Computed values

Q: What does HSE12 give for Cu4Si (#87) (-1% uniaxial deformation along [110])?
A: The density of states N(E) averaged over approximately EF ± 0.2 eV is 0.165 states/eV per atom.

Q: What does DFT (r2SCAN) give for CuSi2 (#225)?
A: The density of states N(E) averaged over approximately EF ± 0.2 eV is 0.335 states/eV per atom and the average vF is 11.35 10⁵ m/s.

Q: What does DFT (r2SCAN) give for CoAg2Al2 (Imm2)?
A: The density of states N(E) averaged over approximately EF ± 0.2 eV is 0.396 states/eV per atom.

Q: What does BEEF-vdW give for La5SbBi4 (#87) (+2% uniaxial deformation along [001])?
A: The density of states N(E) averaged over approximately EF ± 0.2 eV is 0.111 states/eV per atom.

Q: What does vdW-DF3-opt1 give for W6PtRh (#123) (4.5 GPa)?
A: The density of states N(E) averaged over approximately EF ± 0.2 eV is 0.894 states/eV per atom.

Q: What does DFT (r2SCAN) give for Ga3BP2Sb2 (#8) (under +3% shear between [100] and [010])?
A: The density of states N(E) averaged over approximately EF ± 0.2 eV is 0.031 states/eV per atom, the strain energy per atom is 3.312 meV per atom and the stress in shear is 1.618 GPa.

Task: estimate the DFT (r2SCAN) result for MnNb4 (#12).
Answer: density of states N(E) averaged over approximately EF ± 0.2 eV 0.807 states/eV per atom

Task: estimate the DFT (r2SCAN) result for RePtSe2Te2 (#164).
Answer: density of states N(E) averaged over approximately EF ± 0.2 eV 0.388 states/eV per atom, near-EF spin polarization 19.11 % and highest spin magnetic moment among all atomic sites 1.460 Bohr magnetons

Task: estimate the hybrid DFT (HSE06) result for Ag2InBi3 (#38) (biaxial ε∥ = +1.5%, (001) plane).
Answer: density of states N(E) averaged over approximately EF ± 0.2 eV 0.325 states/eV per atom

Q: What does hybrid DFT (HSE06) give for delafossite PdCoO2 (#166) (-2% uniaxial deformation along [0001])?
A: The density of states N(E) averaged over approximately EF ± 0.2 eV is 0.074 states/eV per atom, the strain energy per atom is 7.564 meV per atom and the uniaxial stress σ (positive in tension) is -11.96 GPa.

Q: What does hybrid DFT (HSE06) give for W2PtCo2Si4 (#156)?
A: The density of states N(E) averaged over approximately EF ± 0.2 eV is 0.277 states/eV per atom.

Q: What does DFT (PBEsol) give for CaLa2Zn6 (#191) (uniaxial ε_[0001] = +1.5%, ε⊥ = 0)?
A: The density of states N(E) averaged over approximately EF ± 0.2 eV is 0.814 states/eV per atom.

Task: estimate the DFT (PBEsol) result for Ag7Al (Fmmm) (+4.5% shear strain between [010] and [100]).
Answer: density of states N(E) averaged over approximately EF ± 0.2 eV 0.282 states/eV per atom, strain energy per atom 5.551 meV per atom and stress in shear 2.489 GPa

Q: What does DFT (r2SCAN) give for Co7Cu (#225)?
A: The density of states N(E) averaged over approximately EF ± 0.2 eV is 0.890 states/eV per atom, the near-EF spin polarization is -68.80 % and the highest spin magnetic moment among all atomic sites is 1.892 Bohr magnetons.

Task: estimate the DFT (PBEsol) result for ScPd5Ge2 (#71) (at the lattice parameters of YPd5Ge2).
Answer: density of states N(E) averaged over approximately EF ± 0.2 eV 0.482 states/eV per atom

Q: What does DFT (LDA) give for perovskite LaNiO3 (#167) (+1.2% uniaxial deformation along [1-100]) (remark: doubtful: the average over energy may be far from the value at the Fermi level itself, and can even change the other way)?
A: The density of states N(E) averaged over approximately EF ± 0.2 eV is 0.395 states/eV per atom.

Task: estimate the r2SCAN+rVV10 result for NbCr3C2N2 (#12).
Answer: density of states N(E) averaged over approximately EF ± 0.2 eV 0.337 states/eV per atom

Task: estimate the hybrid DFT (HSE06) result for TiGaBr6 (#148).
Answer: density of states N(E) averaged over approximately EF ± 0.2 eV 0.229 states/eV per atom

Task: estimate the WC result for Ba2Au2Zn (#12) (biaxial ε∥ = -1.6%, (001) plane).
Answer: density of states N(E) averaged over approximately EF ± 0.2 eV 0.618 states/eV per atom

Task: estimate the WC result for Lu3PbC (#221).
Answer: density of states N(E) averaged over approximately EF ± 0.2 eV 0.441 states/eV per atom

Task: estimate the r2SCAN+SOC result for LaAu5 (#216).
Answer: density of states N(E) averaged over approximately EF ± 0.2 eV 0.499 states/eV per atom

Q: What does WC give for W (#227)?
A: The density of states N(E) averaged over approximately EF ± 0.2 eV is 1.407 states/eV per atom.

Task: estimate the vdW-DF-cx result for Zr2Ta2C3 (#12).
Answer: density of states N(E) averaged over approximately EF ± 0.2 eV 0.292 states/eV per atom

Task: estimate the DFT (PBEsol) result for TiMnPt2 (#123) (at the lattice parameters of ZrMnPt2) (remark: doubtful).
Answer: density of states N(E) averaged over approximately EF ± 0.2 eV 0.684 states/eV per atom, average vF 3.318 10⁵ m/s, near-EF spin polarization -77.73 %, highest spin magnetic moment among all atomic sites 3.228 Bohr magnetons, spin-orbit-induced magnetic anisotropy energy (positive for an easy axis) 0.509 meV per atom and magnetocrystalline anisotropy energy density (positive for an easy axis) 5.269 MJ/m³